First-principles data

Cd5OSe4 (No. 119)
functional: HSE06
calculated band gap: 1.20 eV

AgIn3Sb2Te2 (No. 115)
functional: PET-OMAD-S+D3(BJ) (machine-learned potential)
elastic constant C44: 25.04 GPa
Poisson's ratio (Hill average): 0.326
longitudinal speed of sound in a polycrystal: 3.467 km/s
transverse speed of sound in a polycrystal: 1.762 km/s
elastic Debye temperature: 184.0 K